Relaxed structures from a DFT study of a Ge vacancy near the interface of SiO2 on Si0.75Ge0.25(110) strained to Si

They can include metastable forms and reference structures, such as a clean host or a free molecule. Learned potentials proposed many of the starting structures, and made any amorphous part.

A periodic cell (Ge23H6O73Si128, charge -1, net moment 1 μB), relaxed in HSE06:
230
Lattice="10.8886 0 0 0 11.5491 0 -0.1192 0.8476 31.2664" pbc="T T T"
Si 1.52 4.1 0.569
Si 7.977 6.102 0.626
Si 1.511 0.333 0.665
Si 7.941 2.184 0.706
Si 2.871 6.049 0.704
Si 1.48 7.914 0.681
Si 2.912 2.215 0.822
Si 2.742 9.895 0.765
Si 8.069 9.959 0.816
Si 6.633 0.24 0.906
Si 6.695 4.16 0.873
Si 6.713 8.051 0.852
Si 0.004 0.323 2.541
Si 9.497 2.224 2.532
Si 0.02 4.142 2.482
Si 9.492 6.044 2.481
Ge 0.018 7.97 2.595
Si 9.538 9.945 2.635
Si 4.029 6.063 2.746
Si 5.356 0.269 2.839
Si 4.06 2.204 2.83
Ge 5.401 8.011 2.817
Si 3.996 9.927 2.752
Ge 5.419 4.148 2.855
Si 1.277 4.186 4.524
Si 8.207 6.069 4.523
Si 1.229 0.296 4.583
Si 8.168 2.217 4.556
Si 2.668 6.068 4.641
Si 1.298 7.966 4.646
Ge 8.189 9.925 4.631
Si 6.79 0.314 4.674
Ge 2.61 2.225 4.68
Si 6.864 4.156 4.711
Si 6.823 7.967 4.704
Ge 2.643 9.929 4.69
Ge -0.024 4.178 6.541
Si 4.076 6.066 6.548
Si 9.493 6.12 6.502
Si 5.463 0.289 6.617
Si 10.846 0.273 6.559
Ge 4.073 2.236 6.629
Ge 9.456 2.197 6.6
Si 5.473 4.17 6.602
Si -0.023 8.008 6.59
Si 5.426 7.999 6.605
Si 4.08 9.932 6.618
Si 9.508 9.915 6.62
Ge 1.332 0.306 8.526
Si 1.324 4.13 8.532
Si 6.766 4.128 8.548
Ge 2.715 6.074 8.525
Ge 8.11 6.094 8.458
Si 1.343 8.031 8.518
Si 8.133 9.929 8.536
Si 6.785 0.302 8.557
Si 8.124 2.222 8.629
Si 2.701 2.253 8.571
Si 6.729 8.04 8.565
Si 2.739 9.916 8.56
Ge 9.539 6.093 10.427
Si 9.505 9.941 10.447
Ge 5.42 0.317 10.526
Si 10.83 0.319 10.494
Si 4.001 2.236 10.509
Si -0.031 4.108 10.461
Ge 5.423 4.149 10.52
Si 4.067 6.111 10.492
Si 5.411 8.026 10.526
Si 0.005 8.058 10.457
Si 4.026 9.916 10.537
Si 9.456 2.226 10.63
Si 2.644 2.22 12.418
Si 1.276 4.12 12.404
Ge 2.641 6.093 12.405
Ge 8.14 6.079 12.416
Si 1.283 8.063 12.433
Ge 8.167 9.955 12.426
Si 1.282 11.864 12.423
Si 6.791 0.351 12.5
Si 6.791 4.112 12.481
Si 6.769 8.034 12.45
Si 2.663 9.953 12.468
Si 8.174 2.242 12.708
Si 4.053 2.198 14.286
Ge 4.133 6.115 14.335
Si 9.537 6.102 14.338
Si 5.413 4.097 14.363
Si -0.002 4.179 14.381
Si -0.053 8.038 14.374
Si 5.448 8.077 14.39
Si 4.042 9.946 14.389
Si 9.473 9.938 14.428
Ge -0.045 11.896 14.441
Si 5.405 11.855 14.384
Ge 9.444 2.338 14.994
Si 1.566 4.175 16.116
Ge 7.996 5.972 16.15
Si 6.834 3.83 16.178
Si 7.99 10.055 16.247
Si 6.775 0.542 16.261
Si 2.808 2.196 16.253
Si 2.792 6.104 16.268
Ge 1.323 8.006 16.347
Si 1.431 11.847 16.31
Si 6.701 8.058 16.383
Si 2.753 9.926 16.365
Si 9.783 2.392 17.704
Si 9.512 5.958 17.944
Si 0.253 4.276 17.971
Si 5.517 4.057 18.131
Si 9.389 10.026 18.092
Si -0.026 11.846 18.138
Si 4.116 2.193 18.214
Si 4.109 5.959 18.179
Si 10.612 8.01 18.154
Si 5.458 11.815 18.186
Si 5.284 7.959 18.34
Si 3.996 9.996 18.374
O 8.557 2.797 18.755
O 8.659 5.489 19.287
H 3.175 2.239 19.372
O 1.013 4.376 19.447
O 6.443 4.077 19.519
O 8.579 10.155 19.531
O 6.425 11.712 19.527
O 3.199 5.859 19.551
O 0.777 11.682 19.582
Si 8.046 4.044 19.685
O 3.036 10.303 19.704
O 6.121 7.687 19.758
Si 1.92 5.348 20.374
Si 0.236 7.938 20.419
Si 7.447 10.86 20.425
Si 1.677 10.694 20.502
O 1.083 6.629 20.887
O 0.947 9.312 20.908
H 9.825 7.887 21.113
O 8.521 3.846 21.221
Si 6.14 8.182 21.281
O 6.712 9.692 21.276
O 8.093 11.889 21.498
O 2.394 4.539 21.685
O 1.858 11.427 21.929
O 4.666 8.226 21.973
O 6.984 7.172 22.241
O 2.945 2.094 22.528
O 4.858 3.881 22.46
Si 3.264 3.665 22.69
Si 8.745 4.472 22.689
O 9.164 6.043 22.797
Si 7.652 0.768 22.987
O 6.499 1.89 22.974
Si 1.995 0.944 23.125
O 9.921 3.654 23.421
Si 8.136 7.157 23.389
Si 6.027 3.351 23.451
O 7.321 4.312 23.464
Si 4.494 8.314 23.577
O 8.474 8.749 23.612
O 0.607 1.586 23.65
O 7.039 11.046 23.734
O 8.925 1.26 23.825
O 3.314 9.328 23.954
H 0.459 9.553 24.148
Si 10.138 2.248 24.184
O 2.929 4.016 24.245
O 4.082 6.861 24.179
O 5.891 8.805 24.243
Si 7.294 9.604 24.367
O 2.646 11.764 24.42
O 5.375 3.313 24.945
O 7.899 6.706 24.948
O 0.885 9.824 24.96
Si 2.447 10.247 24.959
Si 3.929 3.79 25.505
Si 3.598 6.682 25.717
O 10.097 2.503 25.791
O 2.001 6.913 25.851
O 7.674 9.852 25.92
O 10.281 7.097 26.142
O 4.028 5.22 26.259
Si 8.81 6.417 26.258
O 9.047 4.826 26.363
H 6.716 12.182 26.375
O 3.344 2.671 26.501
O 2.952 10.064 26.49
O 4.359 7.821 26.559
Si 0.804 7.045 26.923
Si 6.848 10.834 26.927
Si 9.479 3.405 26.984
O 5.406 10.189 27.171
Si 4.121 9.254 27.264
O 8.084 7.007 27.58
O 8.172 2.768 27.709
O 1.442 1.323 27.815
Si 2.715 2.305 27.933
O 0.884 5.801 27.933
O 1.022 8.327 27.871
O 10.536 3.583 28.197
O 7.563 10.903 28.371
O 9.937 12.044 28.58
O 2.231 3.669 28.663
Si 0.837 4.475 28.818
O 3.891 8.88 28.826
O 9.729 9.45 28.755
O 3.8 1.53 28.85
O 7.435 4.954 28.964
Si 7.433 6.552 28.984
Si 0.611 12.134 28.983
Si 7.502 3.36 29.061
O 5.919 7.122 29.092
Si 0.408 9.198 29.064
O 1.174 10.623 29.132
Si 8.978 10.84 29.097
O 5.975 2.87 29.156
Si 4.779 7.99 29.853
Si 4.822 2.097 29.962
O 8.314 7.015 30.279
O 0.729 1.33 30.416
O 8.347 2.938 30.388
O 0.604 4.835 30.379
O 0.541 8.533 30.528
O 3.785 7.008 30.674
O 8.823 10.948 30.694
O 5.516 0.939 30.845
O 3.988 3.074 30.941
O 5.534 9.003 30.856
H 3.575 10.763 30.898
H 5.594 5.03 31.029

A periodic cell (Ge23H6O73Si128, charge -3, net moment 1 μB), relaxed in HSE06:
230
Lattice="10.8886 0 0 0 11.5491 0 -0.1192 0.8476 31.2664" pbc="T T T"
Si 1.506 4.101 0.558
Si 7.966 6.087 0.633
Si 1.5 0.329 0.654
Si 7.94 2.174 0.66
Si 2.86 6.047 0.691
Si 1.463 7.909 0.669
Si 2.73 9.888 0.746
Si 2.902 2.212 0.802
Si 8.063 9.948 0.815
Si 6.626 0.233 0.875
Si 6.684 4.144 0.857
Si 6.707 8.041 0.853
Si -0.001 0.311 2.524
Si 9.492 2.211 2.473
Si 0.016 4.13 2.468
Si 9.485 6.029 2.474
Ge 0.008 7.957 2.583
Si 9.53 9.934 2.628
Si 4.018 6.054 2.728
Si 3.985 9.913 2.73
Si 5.345 0.256 2.804
Si 4.044 2.191 2.813
Ge 5.404 4.135 2.835
Ge 5.393 7.999 2.81
Si 8.163 2.197 4.482
Si 1.27 4.168 4.515
Si 8.2 6.047 4.515
Si 1.222 0.276 4.569
Si 6.78 0.298 4.64
Si 2.66 6.051 4.624
Si 1.288 7.948 4.633
Ge 8.182 9.91 4.622
Ge 2.604 2.206 4.673
Si 6.857 4.132 4.686
Si 6.819 7.947 4.694
Ge 2.636 9.909 4.671
Si 10.841 0.251 6.54
Ge 9.444 2.173 6.51
Ge 10.859 4.152 6.532
Si 4.07 6.044 6.53
Si 9.483 6.092 6.495
Si 5.457 0.261 6.588
Ge 4.069 2.213 6.624
Si 5.468 4.151 6.582
Si 5.427 7.973 6.597
Si 10.852 7.983 6.575
Si 4.077 9.903 6.598
Si 9.5 9.894 6.611
Ge 1.328 0.273 8.512
Si 6.776 0.275 8.525
Si 8.12 2.192 8.509
Si 1.318 4.106 8.531
Si 6.759 4.097 8.526
Ge 2.708 6.048 8.509
Ge 8.113 6.062 8.463
Si 1.332 8.002 8.5
Si 2.731 9.883 8.535
Si 8.129 9.902 8.531
Si 2.692 2.225 8.567
Si 6.727 8.006 8.562
Ge 9.546 6.054 10.441
Si 9.511 9.914 10.442
Si 10.833 0.301 10.48
Si 3.992 2.211 10.508
Si 9.423 2.186 10.47
Si -0.037 4.051 10.46
Ge 5.427 4.12 10.515
Si 4.049 6.064 10.485
Si 0.01 8.026 10.453
Si 5.388 7.986 10.515
Si 4.016 9.886 10.512
Ge 5.41 11.83 10.502
Si 6.87 0.396 12.405
Si 2.624 2.186 12.423
Si 6.877 3.994 12.417
Ge 2.599 6.003 12.396
Ge 8.123 6.036 12.425
Si 1.32 8.027 12.421
Si 6.759 8.002 12.433
Ge 8.157 9.927 12.418
Si 2.658 9.953 12.446
Si 1.172 4.039 12.493
Si 1.235 11.84 12.465
Si 8.388 2.195 12.588
Si 4.073 2.18 14.288
Si 5.474 4.065 14.302
Si 9.594 6.023 14.307
Ge 4.126 6.054 14.315
Si -0.043 7.991 14.335
Si 5.478 11.858 14.303
Ge 10.589 0.577 14.372
Si 10.587 3.876 14.395
Si 5.418 8.051 14.37
Si 9.56 9.933 14.366
Si 4.061 9.963 14.365
Ge 8.643 2.293 15.812
Si 1.417 4.102 16.058
Si 2.755 2.176 16.219
Si 6.902 4.029 16.164
Si 2.726 6.012 16.231
Ge 8.083 6.094 16.152
Si 8.094 9.955 16.205
Si 1.316 11.86 16.218
Si 6.935 11.981 16.157
Ge 1.349 7.987 16.308
Si 2.714 9.97 16.326
Si 6.708 8.067 16.353
Si 9.718 2.354 18.024
Si 0.241 4.205 18.019
Si 9.549 5.943 17.995
Si 4.172 2.197 18.111
Si 5.545 4.094 18.097
Si 4.1 5.964 18.119
Si 9.444 10.016 18.104
Si 5.55 11.839 18.081
Si 10.678 7.999 18.177
Si 0.015 11.857 18.18
Si 5.285 7.97 18.297
Si 4.048 10.033 18.291
O 8.631 2.743 19.229
H 3.317 2.202 19.338
O 8.666 5.501 19.339
O 6.423 4.125 19.519
O 1.07 4.377 19.466
O 3.253 5.874 19.543
O 8.584 10.134 19.532
O 6.452 11.731 19.48
O 0.866 11.635 19.598
O 3.185 10.367 19.698
Si 8.005 4.106 19.823
O 6.099 7.698 19.75
Si 1.982 5.352 20.364
Si 0.355 7.956 20.429
Si 7.453 10.876 20.389
Si 1.812 10.696 20.495
O 1.153 6.62 20.924
O 1.143 9.292 20.933
H 9.962 7.962 21.17
Si 6.141 8.215 21.258
O 6.698 9.73 21.267
O 8.316 4.048 21.406
O 8.085 11.906 21.48
O 2.484 4.539 21.675
O 1.962 11.464 21.926
O 4.677 8.244 21.98
O 7.009 7.238 22.254
O 4.944 3.967 22.546
O 3.075 2.118 22.579
Si 3.346 3.704 22.705
Si 8.731 4.573 22.844
O 9.188 6.132 22.941
Si 7.698 0.82 22.964
O 6.588 1.983 23.006
Si 2.074 0.981 23.117
O 9.96 3.711 23.428
Si 8.129 7.259 23.429
O 0.689 1.664 23.626
Si 6.085 3.406 23.553
Si 4.502 8.347 23.574
O 8.471 8.848 23.636
O 7.371 4.368 23.73
O 9.018 1.271 23.762
O 7.047 11.14 23.757
O 3.3 9.333 23.959
H 0.467 9.602 24.104
Si 10.197 2.289 24.152
O 4.12 6.89 24.193
O 5.88 8.889 24.247
O 2.952 4.065 24.251
Si 7.279 9.691 24.377
O 2.666 11.784 24.438
O 0.873 9.859 24.932
O 5.366 3.289 25.014
O 7.858 6.832 24.997
Si 2.44 10.266 24.953
Si 3.92 3.811 25.527
Si 3.612 6.705 25.72
O 10.109 2.538 25.764
O 2.012 6.936 25.842
O 7.646 9.923 25.937
O 10.285 7.123 26.134
O 9.037 4.87 26.326
O 4.033 5.246 26.277
Si 8.802 6.467 26.261
H 6.68 12.241 26.432
O 3.29 2.702 26.505
O 2.924 10.068 26.491
O 4.362 7.847 26.568
Si 9.467 3.443 26.943
Si 0.809 7.061 26.91
Si 6.814 10.882 26.955
O 5.37 10.237 27.18
Si 4.101 9.277 27.27
O 8.153 2.797 27.65
O 8.106 7.035 27.605
O 1.405 1.333 27.804
Si 2.678 2.313 27.935
O 0.894 5.812 27.913
O 1.018 8.34 27.861
O 10.507 3.62 28.172
O 7.532 10.914 28.398
O 9.907 12.05 28.572
O 2.198 3.67 28.677
O 9.713 9.457 28.726
O 3.771 1.527 28.833
Si 0.813 4.494 28.812
O 3.877 8.896 28.829
O 7.395 4.961 28.916
Si 7.472 3.367 29.009
Si 7.42 6.558 28.984
Si 0.581 12.142 28.977
O 5.947 2.864 29.095
O 5.91 7.139 29.075
Si 0.39 9.204 29.052
O 1.15 10.633 29.114
Si 8.96 10.84 29.099
Si 4.81 2.094 29.933
Si 4.768 7.996 29.85
O 8.318 2.935 30.326
O 8.303 6.995 30.28
O 0.706 1.335 30.404
O 0.573 4.856 30.366
O 0.52 8.535 30.509
O 3.772 7.006 30.652
O 8.831 10.927 30.694
O 5.521 0.935 30.797
O 3.983 3.068 30.916
O 5.529 9.003 30.85
H 3.551 10.756 30.868
H 5.599 5.028 30.998

A periodic cell (Ge23H6O73Si128, charge -4), relaxed in HSE06:
230
Lattice="10.8886 0 0 0 11.5491 0 -0.1192 0.8476 31.2664" pbc="T T T"
Si 1.516 4.106 0.563
Si 7.982 6.093 0.639
Si 1.51 0.333 0.661
Si 7.962 2.179 0.663
Si 2.875 6.05 0.699
Si 1.478 7.914 0.678
Si 2.913 2.218 0.807
Si 2.744 9.894 0.755
Si 8.074 9.953 0.822
Si 6.641 0.243 0.879
Si 6.704 4.147 0.868
Si 6.718 8.046 0.859
Si 0.014 0.319 2.53
Si 9.506 2.217 2.476
Si 0.03 4.134 2.471
Si 9.501 6.035 2.48
Ge 0.026 7.963 2.592
Si 9.546 9.941 2.632
Si 4.035 6.057 2.733
Si 4.003 9.92 2.738
Si 5.367 0.263 2.812
Si 4.063 2.196 2.814
Ge 5.426 4.14 2.847
Ge 5.409 8.005 2.817
Si 8.191 2.202 4.495
Si 1.288 4.173 4.518
Si 8.22 6.052 4.524
Si 1.24 0.286 4.575
Si 2.681 6.056 4.632
Si 1.311 7.956 4.644
Ge 8.204 9.917 4.632
Si 6.802 0.308 4.651
Ge 2.627 2.213 4.676
Si 6.88 4.135 4.699
Si 6.84 7.953 4.701
Ge 2.658 9.919 4.682
Si -0.022 0.265 6.549
Ge 9.46 2.181 6.539
Ge -0.004 4.156 6.538
Si 4.096 6.049 6.539
Si 9.51 6.098 6.5
Si 5.486 0.273 6.607
Ge 4.092 2.221 6.631
Si 5.496 4.155 6.6
Si -0.01 7.989 6.586
Si 5.451 7.981 6.604
Si 4.103 9.914 6.61
Si 9.53 9.905 6.618
Ge 1.35 0.282 8.524
Si 6.811 0.289 8.546
Si 1.341 4.113 8.538
Si 6.794 4.099 8.545
Ge 2.74 6.052 8.522
Ge 8.142 6.067 8.468
Si 1.36 8.009 8.514
Si 2.758 9.892 8.547
Si 8.162 9.915 8.536
Si 2.719 2.233 8.577
Si 8.167 2.201 8.563
Si 6.768 8.018 8.558
Si -0.029 0.312 10.494
Ge 5.452 0.29 10.531
Si 4.035 2.216 10.511
Si -0.006 4.059 10.471
Ge 5.474 4.119 10.544
Si 4.106 6.079 10.486
Ge 9.567 6.056 10.453
Si 0.023 8.034 10.46
Si 5.439 7.998 10.511
Si 4.06 9.887 10.517
Si 9.531 9.928 10.456
Si 9.445 2.196 10.554
Si 2.655 2.196 12.408
Ge 2.646 6.041 12.376
Ge 8.144 6.037 12.443
Si 1.324 8.037 12.431
Si 6.785 8.008 12.446
Si 2.685 9.945 12.434
Ge 8.174 9.941 12.436
Si 6.898 0.417 12.457
Si 6.912 3.985 12.469
Si 1.256 4.089 12.464
Si 1.289 11.834 12.452
Si 8.458 2.198 12.747
Ge 10.61 0.691 14.305
Si 4.07 2.178 14.295
Si 10.64 3.788 14.279
Si 5.461 4.069 14.322
Si 9.642 5.968 14.3
Ge 4.127 6.062 14.321
Si 10.815 7.997 14.338
Si 5.46 11.847 14.328
Si 5.424 8.051 14.377
Si 4.054 9.954 14.37
Si 9.588 9.994 14.373
Ge 8.439 2.215 15.79
Si 1.396 4.099 16.011
Ge 8.081 6.046 16.125
Si 2.743 2.183 16.224
Si 6.833 4.013 16.216
Si 2.707 6.005 16.227
Si 8.077 9.957 16.194
Si 1.295 11.876 16.198
Si 6.837 11.938 16.236
Ge 1.335 7.985 16.297
Si 6.725 8.04 16.348
Si 2.684 9.974 16.32
Si 9.627 2.339 17.964
Si 0.198 4.178 17.968
Si 9.53 5.931 17.975
Si 4.129 2.197 18.142
Si 5.489 4.106 18.139
Si 4.055 5.969 18.133
Si 9.423 10.016 18.085
Si 5.466 11.81 18.141
Si 10.651 7.993 18.157
Si -0.02 11.863 18.155
Si 5.271 7.96 18.285
Si 3.989 10.003 18.308
O 8.622 2.743 19.244
O 8.648 5.502 19.328
H 3.244 2.209 19.35
O 1.029 4.351 19.43
O 6.4 4.131 19.546
O 3.167 5.928 19.54
O 8.555 10.142 19.514
O 6.389 11.715 19.534
O 0.813 11.627 19.593
O 6.087 7.694 19.749
O 3.094 10.281 19.712
Si 7.988 4.109 19.815
Si 1.91 5.343 20.339
Si 0.277 7.933 20.416
Si 7.435 10.866 20.392
Si 1.73 10.663 20.493
O 1.055 6.585 20.927
O 1.03 9.279 20.964
H 9.867 7.926 21.129
Si 6.135 8.204 21.254
O 6.712 9.71 21.289
O 8.302 4.061 21.404
O 8.082 11.893 21.485
O 2.443 4.527 21.647
O 1.908 11.442 21.924
O 4.668 8.245 21.977
O 6.987 7.222 22.265
O 4.91 3.958 22.525
O 3.038 2.107 22.559
Si 3.309 3.696 22.676
Si 8.71 4.575 22.84
Si 7.68 0.82 22.957
O 6.569 1.984 22.987
O 9.177 6.131 22.955
Si 2.04 0.968 23.101
O 9.935 3.71 23.432
Si 8.114 7.257 23.43
Si 6.06 3.407 23.527
O 0.663 1.656 23.626
Si 4.494 8.347 23.568
O 8.455 8.848 23.631
O 7.342 4.372 23.718
O 8.989 1.274 23.774
O 7.023 11.145 23.759
O 3.289 9.329 23.956
H 0.458 9.603 24.109
Si 10.174 2.288 24.152
O 2.926 4.056 24.229
O 4.114 6.89 24.189
O 5.865 8.891 24.252
Si 7.265 9.695 24.369
O 2.646 11.781 24.425
O 0.867 9.848 24.94
Si 2.432 10.265 24.949
O 5.341 3.284 24.99
O 7.848 6.837 25.004
Si 3.896 3.805 25.502
Si 3.602 6.704 25.713
O 10.103 2.54 25.766
O 2.003 6.941 25.834
O 7.646 9.925 25.927
O 10.28 7.133 26.134
O 9.039 4.878 26.328
O 4.012 5.238 26.259
Si 8.799 6.474 26.262
H 6.681 12.24 26.439
O 3.277 2.697 26.489
O 2.928 10.069 26.485
O 4.352 7.839 26.571
Si 9.467 3.449 26.944
Si 0.806 7.066 26.908
Si 6.818 10.878 26.953
O 5.375 10.229 27.173
Si 4.102 9.274 27.268
O 8.153 2.804 27.648
O 8.109 7.043 27.608
O 1.409 1.334 27.805
Si 2.681 2.315 27.929
O 0.892 5.814 27.906
O 1.026 8.341 27.862
O 10.51 3.624 28.172
O 7.541 10.904 28.393
O 9.914 12.048 28.574
O 2.202 3.675 28.664
O 9.724 9.455 28.73
O 3.78 1.535 28.824
Si 0.818 4.498 28.81
O 3.885 8.901 28.829
O 7.401 4.968 28.912
Si 7.474 3.373 29.01
Si 7.426 6.564 28.989
Si 0.588 12.143 28.981
O 5.948 2.875 29.089
O 5.915 7.146 29.074
Si 0.401 9.205 29.057
O 1.159 10.634 29.111
Si 8.967 10.837 29.101
Si 4.815 2.103 29.932
Si 4.776 8.003 29.854
O 8.322 2.937 30.32
O 8.311 7.001 30.281
O 0.718 1.337 30.406
O 0.589 4.862 30.363
O 0.537 8.538 30.513
O 3.781 7.011 30.652
O 8.836 10.927 30.693
O 5.533 0.95 30.798
O 3.983 3.077 30.908
O 5.542 9.008 30.85
H 3.56 10.763 30.872
H 5.62 5.032 31.007

A periodic cell (Ge23H6O73Si128, charge +1, net moment 1 μB), relaxed in HSE06:
230
Lattice="10.8886 0 0 0 11.5491 0 -0.1192 0.8476 31.2664" pbc="T T T"
Si 1.521 4.104 0.545
Si 1.508 0.333 0.633
Si 7.976 6.096 0.62
Si 7.941 2.182 0.653
Si 2.871 6.05 0.677
Si 1.478 7.914 0.662
Si 2.738 9.895 0.726
Si 2.912 2.215 0.785
Si 6.694 4.155 0.842
Si 6.718 8.05 0.841
Si 8.071 9.956 0.802
Si 6.638 0.239 0.873
Si 0.009 0.325 2.514
Si 9.504 2.225 2.471
Si 0.023 4.144 2.455
Si 9.498 6.045 2.462
Ge 0.02 7.971 2.576
Si 9.547 9.947 2.613
Si 4.03 6.067 2.717
Si 3.995 9.927 2.713
Si 5.351 0.269 2.8
Si 4.055 2.203 2.8
Ge 5.412 4.147 2.818
Ge 5.398 8.014 2.798
Si 8.161 2.22 4.473
Si 1.28 4.192 4.49
Si 8.205 6.073 4.491
Si 1.234 0.297 4.552
Si 6.792 0.315 4.626
Ge 2.607 2.228 4.649
Si 2.667 6.074 4.605
Si 1.299 7.969 4.617
Ge 2.642 9.93 4.649
Ge 8.192 9.927 4.599
Si 6.865 4.158 4.665
Si 6.827 7.972 4.676
Si 10.848 0.273 6.52
Ge 9.469 2.201 6.489
Si 5.468 4.177 6.549
Ge 10.862 4.189 6.498
Si 4.082 6.076 6.503
Si 9.488 6.13 6.468
Si 5.456 0.288 6.559
Ge 4.076 2.24 6.591
Si -0.02 8.009 6.559
Si 5.429 8.007 6.571
Si 4.079 9.933 6.574
Si 9.511 9.917 6.585
Ge 8.102 6.118 8.423
Ge 1.34 0.307 8.485
Si 6.785 0.299 8.491
Si 8.099 2.229 8.465
Si 2.702 2.257 8.533
Si 1.335 4.142 8.478
Si 6.768 4.147 8.488
Ge 2.727 6.077 8.476
Si 1.346 8.034 8.485
Si 6.712 8.061 8.541
Si 2.738 9.919 8.514
Si 8.138 9.93 8.498
Ge 5.388 0.313 10.432
Si 9.508 2.235 10.387
Si -0.011 4.141 10.403
Ge 5.415 4.142 10.449
Ge 9.54 6.113 10.38
Si 0.023 8.064 10.43
Si 9.504 9.937 10.411
Si 10.841 0.306 10.453
Si 3.984 2.236 10.489
Si 4.071 6.128 10.45
Si 5.385 8.053 10.504
Si 3.967 9.936 10.525
Si 7.98 2.228 12.155
Si 2.639 2.23 12.413
Si 1.285 4.138 12.358
Si 6.784 4.176 12.446
Ge 2.663 6.102 12.367
Ge 8.151 6.121 12.373
Si 6.725 8.034 12.434
Si 1.304 8.077 12.408
Ge 8.175 9.912 12.392
Si 6.763 11.828 12.43
Si 1.17 0.399 12.471
Si 2.607 10.017 12.483
Si 4.051 2.186 14.291
Si 5.429 4.077 14.335
Si -0.019 4.205 14.293
Ge 4.109 6.087 14.33
Si 9.539 6.133 14.296
Si -0.003 8.047 14.35
Si 5.413 11.843 14.338
Si 5.417 8.06 14.389
Si 4.014 9.95 14.388
Si 9.465 9.919 14.404
Ge 10.605 0.482 14.499
Ge 8.568 2.023 15.903
Si 6.957 3.959 16.098
Si 1.471 4.119 16.108
Si 2.783 2.188 16.246
Ge 8.095 6.045 16.166
Si 2.733 6.058 16.248
Si 6.855 11.839 16.19
Si 8.064 9.858 16.27
Si 2.681 9.97 16.343
Si 1.315 11.904 16.318
Ge 1.314 8 16.358
Si 6.668 7.988 16.385
Si 0.229 4.208 18.029
Si 9.545 5.941 18.021
Si 4.183 2.187 18.147
Si 9.747 2.319 18.05
Si 5.599 4.041 18.072
Si 4.126 5.916 18.117
Si 10.671 7.98 18.234
Si 9.416 9.969 18.169
Si 5.527 11.813 18.151
Si 5.261 7.936 18.349
Si 4.016 10.016 18.321
Si -0.014 11.807 18.26
O 8.579 2.755 19.122
O 8.642 5.495 19.327
H 3.323 2.239 19.363
O 1.071 4.323 19.446
O 6.424 4.113 19.501
O 3.304 5.697 19.516
O 6.465 11.714 19.49
O 8.555 10.102 19.564
O 0.877 11.604 19.619
O 3.191 10.381 19.708
Si 8.002 4.097 19.841
O 6.067 7.701 19.774
Si 2.016 5.261 20.376
Si 0.395 7.911 20.486
Si 7.439 10.857 20.452
Si 1.828 10.681 20.554
O 1.228 6.574 20.868
O 1.185 9.252 20.911
H 10.009 7.89 21.221
Si 6.103 8.195 21.312
O 6.65 9.716 21.276
O 8.373 3.998 21.386
O 8.084 11.901 21.495
O 2.476 4.451 21.675
O 1.976 11.453 21.947
O 4.63 8.22 21.991
O 6.989 7.206 22.254
O 4.945 3.941 22.54
O 3.102 2.07 22.599
Si 3.357 3.654 22.739
Si 8.745 4.551 22.849
O 9.177 6.12 22.899
Si 7.705 0.811 23.001
O 6.596 1.973 23.009
Si 2.083 0.958 23.166
O 9.97 3.697 23.433
Si 8.117 7.231 23.437
O 0.704 1.666 23.627
Si 6.084 3.393 23.563
Si 4.462 8.328 23.602
O 8.44 8.821 23.627
O 7.369 4.365 23.692
O 9.032 1.263 23.769
O 7.048 11.118 23.756
O 3.242 9.289 23.981
Si 10.212 2.275 24.172
O 4.111 6.861 24.208
O 5.855 8.881 24.225
O 2.956 4.037 24.266
Si 7.261 9.67 24.388
O 2.674 11.763 24.474
O 0.809 10.029 24.831
H 0.401 9.164 24.852
O 5.374 3.293 25.022
O 7.879 6.795 24.999
Si 2.401 10.248 24.977
Si 3.925 3.799 25.551
Si 3.62 6.695 25.746
O 10.126 2.524 25.777
O 2.02 6.957 25.868
O 7.621 9.892 25.945
O 10.309 7.139 26.128
O 9.086 4.865 26.337
O 4.021 5.232 26.3
Si 8.831 6.456 26.268
H 6.703 12.234 26.426
O 3.304 2.683 26.522
O 2.89 10.009 26.506
O 4.393 7.836 26.575
Si 0.819 7.035 26.943
Si 9.484 3.428 26.956
Si 6.802 10.876 26.958
O 5.343 10.26 27.171
Si 4.103 9.265 27.274
O 8.134 7.026 27.608
O 8.157 2.799 27.651
O 1.416 1.309 27.812
Si 2.686 2.29 27.948
O 0.895 5.771 27.914
O 1.01 8.311 27.9
O 10.512 3.583 28.199
O 7.517 10.897 28.405
O 9.903 12.04 28.564
O 2.205 3.64 28.707
O 9.701 9.444 28.739
Si 0.819 4.46 28.823
O 3.885 8.885 28.836
O 3.777 1.51 28.855
O 7.412 4.961 28.946
Si 7.486 3.366 29.011
Si 7.444 6.558 28.985
Si 0.574 12.129 28.975
O 5.963 2.859 29.111
O 5.938 7.146 29.091
Si 0.374 9.194 29.072
O 1.138 10.62 29.147
Si 8.952 10.834 29.09
Si 4.784 7.994 29.847
Si 4.823 2.088 29.935
O 8.332 2.933 30.338
O 8.328 7.001 30.286
O 0.691 1.332 30.408
O 0.576 4.85 30.376
O 0.499 8.531 30.539
O 3.797 6.999 30.663
O 8.836 10.938 30.693
O 5.525 0.931 30.816
O 4.01 3.068 30.933
O 5.525 9.007 30.864
H 3.579 10.76 30.867
H 5.59 5.039 31.002
